First-principles data

At the r²SCAN+rVV10 level, an MFM capacitor at 0 V (ferroelectric: Pca21 Hf0.5Zr0.5O2 (001), both electrodes: Nb (001)) (8 cation planes thick, ordered alloy, bcc Nb strained to fit the film, abrupt single-domain model, polarization counted from cubic fluorite, at the interface that the polarization points toward) (remark: not checked against measurements) shows an areal number density of film Zr to electrode Nb contacts of 17.0 per nm², a minimum Zr(film)–Nb(electrode) interatomic distance d_min of 2.90 Å and an average Zr(film)–Nb(electrode) bond length of 3.50 Å.